DFT results

gaseous BCl2(PH3) (name: dichloro(phosphine)boron) was studied in ωB97M-V//ωB97X-D3(BJ), where its B 2p share of the orbital emptied by vertical ionization equals 36 %, its Cl 3p share of the orbital emptied by vertical ionization equals 20 %, its H 1s share of the orbital emptied by vertical ionization equals 17 %, its P 3p share of the orbital emptied by vertical ionization equals 8 %, its share of the orbital emptied by vertical ionization that lies outside the free atoms' occupied shells equals 16 % and its root-mean-square radius of the orbital emptied by vertical ionization equals 1.9 Å.